DFT results

aluminium nitride, tungsten dopant on an aluminum site, charge 0, spin 3/2, about Cs symmetry, nucleus: Al with 4 N at 1.88 to 1.90 Å, 3.2 Å from the atom with the most spin
functional: PBEsol on HSE06 geometries
remark: the ground state is unsure; the isotropic part lacks core polarization
isotropic ²⁷Al hyperfine coupling a: 8.74 MHz
axial ²⁷Al hyperfine coupling b (A∥ = a + 2b): 0.43 MHz

alpha-aluminum(III) oxide, iridium dopant on an aluminum site, charge -2, spin 1, about C3 symmetry, nucleus: Al with 6 O at 1.91 to 1.93 Å, 2.7 Å from the atom with the most spin
functional: HSE06
remark: this charge is never the stable one; the isotropic part lacks core polarization
isotropic ²⁷Al hyperfine coupling a: -3.24 MHz
axial ²⁷Al hyperfine coupling b (A∥ = a + 2b): 0.69 MHz